{"formula": "Sc3Zr2CN4", "sg": "R-3m", "case": "dilute Cu impurity", "xc": "r2SCAN", "E_sol(Cu) [eV]": 2.97, "solution enthalpy ΔH_sol of Cu at the solid solubility limit [eV]": 3.05, "volume change per Cu solute atom [Å3]": 9.0, "ΔH_sol(saturation) − ΔH_sol(elemental reference) [eV]": 0.08}
{"formula": "LiZr6Zn7", "sg": "R-3", "xc": "r2SCAN", "density [g/cc]": 6.69, "energy relative to competing phases [meV atom⁻¹]": 34, "crystal binding energy relative to isolated atoms [eV atom⁻¹]": 3.56, "electronic DOS g(EF) [per eV per atom]": 0.55}
{"formula": "BiAlS3", "sg": "Cm", "xc": "r²SCAN+rVV10", "E_f [eV atom⁻¹]": -0.83}
{"formula": "MoPd2", "sg": "P63/mmc", "xc": "r2SCAN", "E_f [eV atom⁻¹]": -0.02}
{"formula": "SnNbO3F", "sg": "Pna21", "xc": "r2SCAN", "E_f [eV atom⁻¹]": -2.54}
{"formula": "Sc2Te2Se", "sg": "Fddd", "xc": "r²SCAN+rVV10", "mean atomic volume [Å3/atom]": 27.7}
{"formula": "AlN", "sg": "Pbca", "xc": "r2SCAN", "density [g/cc]": 3.14, "energy relative to competing phases [meV atom⁻¹]": 42, "crystal binding energy relative to isolated atoms [eV atom⁻¹]": 5.78, "experimental value": "AlN (P63mc): cohesive energy 5.76 eV per atom (heats of formation); AlN (wurtzite, P63mc): density 3.3 g/cm³ (298 K)"}
{"formula": "Ni13Pd2Al4Si", "sg": "P4/m", "case": "neutral Al vacancy (VAl)", "xc": "r2SCAN", "ΔM_tot per vacancy [Bohr magnetons]": 1.65}